Q: What does r2SCAN+rVV10 give for anti-ThCr2Si2-type Gd2BiO2 (001)/cubic barium oxide (100), coincidence cell 2 (remark: this method failed a lab check: work of separation)?
A: The separation work is 0.590 J/m2.

Task: estimate the r2SCAN+rVV10 with HSE06 band edges result for trigonal aluminum phosphate (10-10) on wurtzite-derived Zn2PN3 (100).
Answer: Ev(film) - Ev(substrate) -6.86 eV and Ec(film) - Ec(substrate) -3.23 eV